Relaxed structures from a DFT study of a regular Si atom (as a self-trapping site) near the interface of SiO2 on the polar faces of 4H-SiC (model 3)

They can include metastable forms and reference structures, such as a clean host or a free molecule. Learned potentials proposed many of the starting structures, and made any amorphous part.

A periodic cell (C91H8O62Si119, charge -1, net moment 1 μB), relaxed in r2SCAN:
280
Lattice="11.0972 0 0 -0.4268 11.089 0 -0.2774 0.1456 26.3739" pbc="T T T"
C 4.121 4.501 0.596
C 3.271 7.489 0.577
C 0.036 0.057 0.736
C 8.03 0.794 0.661
C 5.027 1.53 0.688
C 1.957 2.189 0.741
C 10.127 3.018 0.717
C 7.132 3.769 0.668
C 1.152 5.226 0.733
C 6.311 6.714 0.748
C 5.507 9.65 0.665
C 9.296 5.972 0.781
C 0.331 8.177 0.78
C 8.508 8.988 0.809
C 2.413 10.415 0.829
Si 3.714 2.757 1.228
Si 9.77 1.269 1.267
Si 6.735 2.032 1.302
Si 0.724 3.503 1.328
Si 8.847 4.248 1.314
Si 5.848 4.987 1.298
Si 2.863 5.744 1.258
Si 8.028 7.209 1.334
Si 5.011 7.945 1.292
Si 4.187 10.889 1.274
Si -0.106 6.461 1.36
Si 2.027 8.662 1.365
Si 10.228 9.45 1.398
Si 7.172 10.189 1.361
Si 1.623 0.549 1.61
C 9.729 1.28 3.188
C 6.726 2.026 3.188
C 3.721 2.765 3.154
C 0.746 3.502 3.219
C 8.853 4.241 3.205
C 5.858 4.984 3.184
C 2.883 5.734 3.168
C -0.098 6.463 3.241
C 8.015 7.22 3.217
C 5.008 7.944 3.186
C 2.039 8.669 3.249
C 7.164 10.167 3.229
C 4.167 10.892 3.187
C 10.176 9.429 3.272
C 1.613 0.547 3.398
Si 6.3 0.302 3.842
Si 8.438 2.513 3.832
Si 5.436 3.26 3.815
Si 2.457 4.005 3.824
Si 7.575 5.479 3.833
Si 4.582 6.219 3.827
Si 6.723 8.435 3.842
Si 3.343 1.052 3.879
Si 0.31 1.797 3.9
Si 10.564 4.74 3.856
Si 1.609 6.947 3.867
Si 9.725 7.699 3.874
Si 3.742 9.172 3.855
Si 0.768 9.889 3.938
Si 8.879 10.657 3.866
C 6.3 0.299 5.73
C 8.437 2.515 5.726
C 5.442 3.259 5.711
C 2.461 4.003 5.725
C 10.572 4.741 5.747
C 7.577 5.478 5.725
C 4.587 6.218 5.721
C 6.722 8.43 5.732
C 3.741 9.175 5.747
C 3.33 1.049 5.762
C 0.321 1.79 5.776
C 1.612 6.952 5.757
C 9.72 7.697 5.76
C 0.764 9.903 5.806
C 8.87 10.651 5.754
Si 1.612 0.556 6.403
Si 9.714 1.288 6.383
Si 6.723 2.027 6.351
Si 3.742 2.778 6.37
Si 0.756 3.516 6.387
Si 8.863 4.245 6.359
Si 5.866 4.986 6.351
Si 2.888 5.722 6.378
Si -0.096 6.466 6.391
Si 8.008 7.202 6.37
Si 5.015 7.937 6.371
Si 2.042 8.671 6.409
Si 10.146 9.418 6.407
Si 7.155 10.152 6.365
Si 4.172 10.896 6.381
C 6.721 2.024 8.228
C 3.735 2.777 8.248
C 8.87 4.25 8.235
C 5.865 4.986 8.232
C 8.014 7.204 8.248
C 7.155 10.145 8.242
C 1.608 0.556 8.289
C 9.718 1.285 8.253
C 0.76 3.515 8.272
C 2.886 5.724 8.265
C -0.09 6.475 8.276
C 5.011 7.933 8.254
C 2.037 8.675 8.292
C 10.15 9.422 8.287
C 4.163 10.893 8.257
Si 7.157 3.759 8.85
Si 10.991 0.06 8.929
Si 8.009 0.785 8.861
Si 5.004 1.538 8.874
Si 2.041 2.285 8.923
Si 10.143 3.01 8.888
Si 4.159 4.492 8.903
Si 1.182 5.24 8.92
Si 9.299 5.977 8.893
Si 6.309 6.71 8.879
Si 3.308 7.439 8.927
Si 0.329 8.197 8.947
Si 8.446 8.925 8.911
Si 5.447 9.658 8.883
Si 2.458 10.402 8.918
C 8.003 0.775 10.723
C 4.992 1.534 10.749
C 7.162 3.76 10.709
C -0.112 0.069 10.83
C 2.044 2.29 10.823
C 10.141 3.003 10.765
C 4.155 4.493 10.795
C 1.176 5.243 10.813
C 9.314 5.981 10.771
C 6.316 6.712 10.75
C 3.298 7.434 10.832
C 8.459 8.922 10.799
C 5.443 9.65 10.762
C 2.453 10.405 10.808
C 0.335 8.21 10.862
Si 6.722 2.024 11.284
Si 1.604 0.561 11.44
Si 9.667 1.295 11.431
Si 0.736 3.517 11.421
Si 8.867 4.254 11.367
Si 5.888 4.985 11.362
Si 8.027 7.18 11.435
Si 5.027 7.916 11.397
Si 7.16 10.143 11.378
Si 4.171 10.89 11.391
Si 3.76 2.78 11.478
Si 2.873 5.701 11.485
Si -0.093 6.478 11.472
Si 2.048 8.694 11.498
Si 10.145 9.442 11.51
C 6.712 1.992 13.079
C 8.892 4.256 13.191
C 5.869 4.979 13.179
C 7.14 10.122 13.246
C 1.606 0.587 13.322
C 9.617 1.295 13.34
C 0.712 3.519 13.296
C 8.037 7.164 13.295
C 5.029 7.884 13.266
C 4.186 10.879 13.27
C 3.786 2.775 13.44
C 2.861 5.678 13.438
C -0.068 6.49 13.385
C 2.079 8.718 13.436
C 10.159 9.466 13.472
Si 6.322 0.334 13.759
Si 0.234 1.796 13.838
Si 6.757 8.358 13.817
Si 3.36 1.025 13.91
Si 8.263 2.639 13.902
Si 5.659 3.277 13.932
Si 10.509 4.76 13.896
Si 4.637 6.136 13.869
Si 2.392 3.91 14.039
Si 1.64 6.989 14.039
Si 9.69 7.688 13.991
Si 3.858 9.158 13.966
Si 8.78 10.666 13.983
Si 7.541 5.284 14.06
Si 0.802 9.992 14.063
C 7.125 3.567 15.157
O 6.417 0.498 15.384
O 6.711 8.28 15.449
O 3.423 0.841 15.537
O 0.096 1.862 15.456
O 10.291 4.826 15.54
O 4.792 5.958 15.491
H 9.664 7.644 15.476
O 4.219 9.135 15.606
O 8.461 10.686 15.624
O 2.061 3.631 15.683
O 1.754 7.166 15.688
O 1.014 10.237 15.716
H 7.151 3.63 16.237
Si 7.105 11.093 16.437
Si 1.02 2.642 16.52
Si 5.562 8.747 16.482
Si 2.401 0.163 16.586
Si 10.541 4.872 17.123
Si 4.713 6.059 17.082
Si 1.866 6.752 17.244
O 1.707 1.437 17.34
O 6.312 9.943 17.29
O 7.897 1.192 17.459
O 0.019 3.413 17.537
O 3.189 5.896 17.549
O 5.239 7.537 17.512
O 0.61 5.855 17.577
O 5.517 4.867 17.803
O 2.732 10.532 17.811
O 9.336 5.478 18.036
O 1.819 7.882 18.408
Si 7.597 1.656 18.948
O 7.041 3.171 19.023
Si 5.731 4.102 19.202
Si 9.639 6.267 19.443
O 10.507 7.656 19.438
Si 2.587 10.533 19.419
O 4.472 3.175 19.633
O 6.526 0.675 19.691
Si 0.911 8.23 19.712
O 8.993 1.593 19.775
O 1.16 9.842 19.845
O 3.834 9.614 19.925
O 8.189 6.669 20.018
O 3.076 0.937 20.067
O 5.988 5.212 20.351
O 10.437 5.181 20.368
O 5.892 7.872 20.509
Si 3.855 2.18 20.761
Si 6.78 6.551 20.785
Si 4.784 8.93 21.038
O 1.368 7.63 21.163
Si 6.281 0.597 21.301
Si 9.052 1.686 21.379
O 5.033 1.545 21.681
O 2.926 3.045 21.758
O 9.411 3.186 21.82
Si 10.359 4.489 21.821
O 5.583 10.156 21.759
O 10.133 0.663 21.999
O 7.609 1.226 21.985
O 3.828 8.114 22.047
O 2.786 5.694 22.09
Si 2.473 7.274 22.29
O 7.111 6.392 22.369
O 0.693 4.125 22.453
Si 2.295 4.247 22.625
O 9.648 5.554 22.788
O 8.74 9.642 23.249
Si 8.258 6.001 23.428
Si 9.502 11.063 23.438
O 2.018 7.6 23.852
O -0.126 11.022 24.108
O 2.707 4.189 24.208
O 8.672 7.284 24.301
Si 8.06 8.746 24.414
O 9.032 0.837 24.459
O 7.766 4.919 24.495
O 6.453 8.622 24.514
O 5.279 4.134 24.601
O 7.145 2.436 24.655
O 4.079 6.409 24.748
O 3.962 9.115 24.676
O 5.962 11.108 24.657
Si 3.169 7.736 25.043
Si 3.917 4.826 25.105
Si 7.594 0.997 25.184
Si 6.758 3.882 25.192
Si 5.386 9.679 25.185
Si 0.822 0.395 25.557
O 1.362 1.97 25.692
O 8.542 9.444 25.782
O 1.746 10.551 25.776
H 4.756 1.659 25.963
H 9.884 3.187 25.993
H 0.822 5.366 26.008
H 6.052 6.857 26.027
H 9.055 6.132 26.066
H 0.053 8.334 26.056

A periodic cell (C91H8O62Si119, charge -1, net moment 1 μB), relaxed in HSE06:
280
Lattice="11.0972 0 0 -0.4268 11.089 0 -0.2774 0.1456 26.3739" pbc="T T T"
C 4.113 4.498 0.612
C 3.271 7.487 0.59
C 8.029 0.793 0.678
C 5.024 1.529 0.708
C 10.126 3.017 0.736
C 7.128 3.768 0.684
C 5.505 9.649 0.684
C 0.034 0.058 0.754
C 1.952 2.186 0.754
C 1.149 5.224 0.752
C 9.292 5.972 0.796
C 6.308 6.713 0.766
C 0.33 8.176 0.797
C 8.51 8.983 0.818
C 2.408 10.415 0.835
Si 3.709 2.754 1.247
Si 9.769 1.269 1.285
Si 6.732 2.031 1.319
Si 0.723 3.501 1.348
Si 8.844 4.247 1.329
Si 5.842 4.986 1.312
Si 2.86 5.744 1.274
Si 5.008 7.944 1.308
Si 4.183 10.888 1.29
Si -0.109 6.459 1.377
Si 8.025 7.208 1.355
Si 2.026 8.662 1.379
Si 10.227 9.449 1.415
Si 7.173 10.186 1.374
Si 1.623 0.548 1.628
C 9.727 1.279 3.202
C 6.725 2.025 3.201
C 3.719 2.764 3.168
C 0.744 3.502 3.234
C 8.851 4.24 3.218
C 5.855 4.983 3.196
C 2.882 5.734 3.18
C 8.014 7.219 3.233
C 5.006 7.944 3.199
C 7.164 10.165 3.241
C 4.165 10.89 3.199
C -0.1 6.462 3.255
C 2.038 8.668 3.26
C 10.175 9.429 3.286
C 1.612 0.546 3.414
Si 8.437 2.512 3.842
Si 5.433 3.259 3.825
Si 2.456 4.005 3.835
Si 7.573 5.478 3.843
Si 4.581 6.218 3.837
Si 6.298 0.301 3.85
Si 3.343 1.052 3.891
Si 0.309 1.796 3.912
Si 10.562 4.739 3.867
Si 1.608 6.947 3.877
Si 9.724 7.699 3.885
Si 6.721 8.434 3.852
Si 3.741 9.171 3.865
Si 0.767 9.888 3.949
Si 8.878 10.656 3.877
C 6.299 0.298 5.736
C 8.436 2.514 5.733
C 5.441 3.259 5.717
C 2.461 4.003 5.732
C 7.576 5.477 5.731
C 4.586 6.218 5.728
C 6.721 8.429 5.739
C 3.33 1.049 5.77
C 0.321 1.791 5.785
C 10.571 4.742 5.754
C 1.611 6.952 5.763
C 9.72 7.697 5.768
C 3.74 9.175 5.753
C 0.764 9.903 5.814
C 8.87 10.651 5.761
Si 1.612 0.556 6.407
Si 9.713 1.289 6.387
Si 6.723 2.026 6.353
Si 3.741 2.778 6.375
Si 0.756 3.517 6.392
Si 8.862 4.245 6.362
Si 5.865 4.986 6.354
Si 2.888 5.722 6.383
Si -0.096 6.467 6.394
Si 8.007 7.201 6.372
Si 5.014 7.937 6.375
Si 2.042 8.671 6.413
Si 10.146 9.418 6.411
Si 7.155 10.152 6.368
Si 4.172 10.896 6.385
C 6.721 2.024 8.228
C 3.734 2.778 8.249
C 8.871 4.25 8.234
C 5.864 4.987 8.232
C 8.015 7.204 8.247
C 7.155 10.145 8.241
C 1.608 0.557 8.291
C 9.719 1.286 8.253
C 0.76 3.516 8.274
C 2.886 5.724 8.266
C -0.089 6.476 8.276
C 5.011 7.933 8.255
C 2.037 8.675 8.294
C 10.151 9.423 8.288
C 4.163 10.892 8.257
Si 7.158 3.76 8.845
Si 10.991 0.061 8.928
Si 8.01 0.785 8.855
Si 5.003 1.538 8.87
Si 2.041 2.286 8.922
Si 10.143 3.01 8.886
Si 4.159 4.492 8.902
Si 1.182 5.241 8.918
Si 9.3 5.978 8.889
Si 6.309 6.71 8.875
Si 3.308 7.439 8.926
Si 0.33 8.197 8.947
Si 8.447 8.925 8.907
Si 5.447 9.658 8.881
Si 2.458 10.403 8.917
C 8.005 0.773 10.713
C 4.99 1.533 10.742
C 7.164 3.761 10.701
C 6.318 6.712 10.741
C -0.111 0.07 10.826
C 2.046 2.292 10.82
C 10.142 3.003 10.76
C 4.155 4.493 10.79
C 1.178 5.245 10.808
C 9.317 5.982 10.763
C 3.298 7.434 10.827
C 8.461 8.922 10.79
C 5.444 9.649 10.756
C 2.454 10.405 10.804
C 0.336 8.211 10.858
Si 6.722 2.023 11.266
Si 1.605 0.562 11.432
Si 9.666 1.296 11.423
Si 0.737 3.519 11.412
Si 8.868 4.256 11.358
Si 5.891 4.986 11.351
Si 8.028 7.18 11.423
Si 5.028 7.915 11.387
Si 7.162 10.142 11.366
Si 4.173 10.89 11.382
Si 3.763 2.78 11.473
Si 2.874 5.702 11.479
Si -0.092 6.479 11.464
Si 2.049 8.695 11.492
Si 10.146 9.443 11.503
C 6.713 1.988 13.056
C 8.896 4.257 13.18
C 5.87 4.979 13.164
C 7.143 10.121 13.231
C 1.606 0.591 13.312
C 9.613 1.299 13.331
C 0.713 3.523 13.285
C 8.041 7.164 13.273
C 5.031 7.882 13.253
C 4.188 10.879 13.259
C 3.793 2.775 13.432
C 2.862 5.679 13.428
C -0.066 6.493 13.374
C 2.083 8.721 13.428
C 10.162 9.469 13.458
Si 6.327 0.333 13.743
Si 0.233 1.801 13.824
Si 6.762 8.354 13.795
Si 3.361 1.024 13.899
Si 8.259 2.639 13.876
Si 5.664 3.275 13.905
Si 10.51 4.765 13.887
Si 4.64 6.134 13.856
Si 2.394 3.911 14.024
Si 1.642 6.992 14.031
Si 9.688 7.689 13.972
Si 3.864 9.157 13.953
Si 8.78 10.666 13.967
Si 7.542 5.28 14.052
Si 0.804 9.996 14.05
C 7.118 3.541 15.131
O 6.428 0.498 15.365
O 0.092 1.873 15.439
O 6.724 8.277 15.424
O 3.421 0.837 15.524
O 10.296 4.836 15.531
O 4.792 5.949 15.476
H 9.656 7.649 15.455
O 4.234 9.128 15.587
O 8.465 10.685 15.605
O 2.062 3.631 15.663
O 1.752 7.173 15.678
O 1.011 10.245 15.701
H 7.145 3.617 16.209
Si 7.112 11.088 16.417
Si 1.019 2.65 16.499
Si 5.577 8.738 16.456
Si 2.395 0.169 16.572
Si 10.549 4.883 17.112
Si 4.718 6.056 17.064
Si 1.868 6.765 17.235
O 1.704 1.446 17.317
O 6.323 9.934 17.264
O 7.901 1.178 17.447
O 0.027 3.424 17.519
O 3.195 5.918 17.535
O 5.26 7.529 17.485
O 0.618 5.863 17.566
O 5.506 4.857 17.788
O 2.713 10.543 17.806
O 9.352 5.487 18.035
O 1.816 7.885 18.407
Si 7.6 1.647 18.933
O 7.039 3.159 18.998
Si 5.737 4.097 19.184
Si 9.638 6.282 19.438
O 10.514 7.664 19.44
Si 2.582 10.543 19.413
O 4.479 3.179 19.632
O 6.527 0.674 19.676
Si 0.916 8.236 19.713
O 8.992 1.574 19.762
O 1.162 9.845 19.845
O 3.83 9.626 19.918
O 8.185 6.7 19.99
O 3.071 0.947 20.061
O 6.011 5.211 20.323
O 10.412 5.203 20.386
O 5.877 7.865 20.505
Si 3.856 2.185 20.755
Si 6.784 6.555 20.764
Si 4.78 8.936 21.025
O 1.373 7.638 21.164
Si 6.282 0.598 21.283
Si 9.056 1.669 21.364
O 5.032 1.539 21.666
O 5.59 10.157 21.737
O 2.939 3.056 21.756
O 9.439 3.162 21.792
Si 10.358 4.48 21.822
O 10.12 0.642 22.004
O 7.607 1.231 21.966
O 3.823 8.133 22.041
O 2.79 5.705 22.095
O 7.127 6.382 22.343
Si 2.477 7.285 22.292
O 0.702 4.133 22.434
Si 2.301 4.256 22.62
O 9.635 5.499 22.824
O 8.765 9.631 23.276
Si 8.244 5.988 23.427
Si 9.502 11.062 23.452
O 2.034 7.603 23.858
O -0.127 11.052 24.124
O 2.701 4.194 24.205
O 8.667 7.274 24.29
Si 8.072 8.738 24.432
O 9.018 0.821 24.47
O 7.714 4.939 24.505
O 6.467 8.636 24.535
O 5.257 4.099 24.629
O 7.158 2.44 24.674
O 3.975 9.103 24.695
O 5.953 11.114 24.685
O 4.079 6.396 24.768
Si 3.906 4.815 25.118
Si 3.178 7.727 25.055
Si 7.589 0.998 25.202
Si 6.742 3.877 25.21
Si 5.391 9.679 25.207
Si 0.82 0.404 25.578
O 1.362 1.974 25.727
O 8.556 9.41 25.808
O 1.741 10.562 25.801
H 4.753 1.658 25.984
H 9.884 3.186 26.013
H 0.818 5.362 26.028
H 6.05 6.859 26.046
H 9.046 6.136 26.081
H 0.051 8.333 26.075
